First-principles data

Q: What does LAK on r2SCAN geometries give for Si-doped GaAlAs2 (P-4m2, 1.4×10²¹ cm⁻³, 12.5% of Ga sites substituted) (ordered alloy, periodically repeated neutral dopants, lattice constants fixed at the undoped r2SCAN values, no SOC) (remark: not checked against measurements)?
A: The energy of the lowest split conduction-band-edge level in the doped crystal relative to the undoped edge is -0.309 eV, the lowest-sublevel spectral weight of the split conduction band minimum (CBM) is 46 %, the doping-induced shift of the second-lowest level of the split conduction band edge is -0.104 eV and the CB-edge spectral weight in the 2nd-lowest split level is 48 %.

Task: estimate the HSE06 on r2SCAN geometries result for InSb (F-43m) at a substitutional Si doping level of 4.5×10²⁰ cm⁻³ (In-site dopant fraction x = 3.12%) (without spin-orbit coupling, r2SCAN+rVV10 cell size and shape kept as before doping, periodically spaced neutral dopants) (remark: not checked against measurements).
Answer: energy of the lowest split conduction-band-edge level in the doped crystal relative to the undoped edge -0.179 eV, lowest-sublevel spectral weight of the split conduction band minimum (CBM) 88 %, doping-induced shift of the second-lowest level of the split conduction band edge 0.516 eV and CB-edge spectral weight in the 2nd-lowest split level 9 %

Task: estimate the LAK on r2SCAN geometries result for C-doped GaAlAs2 (P-4m2, 1.4×10²¹ cm⁻³, 12.5% of Al sites substituted) (ordered alloy, periodically repeated neutral dopants, lattice constants fixed at the undoped r2SCAN values, no SOC) (remark: not checked against measurements).
Answer: shift of the lowest majority-spin component of the split CBM relative to the undoped CBM -0.122 eV, spectral weight of the lowest sublevel of the split conduction band edge (majority spin) 88 %, energy shift upon doping of the second-lowest majority-spin level of the split conduction band minimum 0.868 eV and majority-spin spectral weight of the second-lowest level of the split bottom of the conduction band 9 %

Q: What does r2SCAN give for heavily C-doped GaAlAs2 (P-4m2) with 3.12% substitution on the Ga sublattice (3.4×10²⁰ cm⁻³) (ordered alloy, periodically repeated neutral dopants, lattice constants fixed at the undoped r2SCAN values, no SOC) (remark: not checked against measurements)?
A: The energy of the lowest split conduction-band-edge level in the doped crystal relative to the undoped edge is -0.831 eV, the lowest-sublevel spectral weight of the split conduction band minimum (CBM) is 13 %, the doping-induced shift of the second-lowest level of the split conduction band edge is -0.044 eV, the CB-edge spectral weight in the 2nd-lowest split level is 46 %, the doping-induced conduction band edge shift ΔEc for the third split level from the bottom is 0.049 eV and the percentage spectral weight of the third-lowest split CBM level is 20 %.

Q: What does TASK on r2SCAN+rVV10 geometries give for HfS2 (P-3m1) with Nb on 4.17% of the Hf sites (6.2×10²⁰ cm⁻³) (bulk layered crystal, periodic array of neutral dopants, at the undoped r2SCAN+rVV10 lattice, site symmetry 2/m, no spin-orbit coupling) (remark: not checked against measurements; another form is close in energy, and other methods may prefer it; the conduction band edge is ill-defined)?
A: The shift of the lowest majority-spin component of the split CBM relative to the undoped CBM is -0.474 eV, the spectral weight of the lowest sublevel of the split conduction band edge (majority spin) is 22 %, the energy shift upon doping of the second-lowest majority-spin level of the split conduction band minimum is 0.066 eV and the majority-spin spectral weight of the second-lowest level of the split bottom of the conduction band is 54 %.

Task: estimate the LAK on r2SCAN geometries result for c-ZnS:Ga (F-43m) with Ga_Zn on 6.25% of Zn sites, 1.6×10²¹ cm⁻³ (periodic charge-neutral doping, pristine r2SCAN lattice constants, SOC not included) (remark: not checked against measurements; the conduction band edge is ill-defined).
Answer: shift of the lowest majority-spin component of the split CBM relative to the undoped CBM -0.787 eV, spectral weight of the lowest sublevel of the split conduction band edge (majority spin) 49 %, energy shift upon doping of the second-lowest majority-spin level of the split conduction band minimum 0.436 eV and majority-spin spectral weight of the second-lowest level of the split bottom of the conduction band 50 %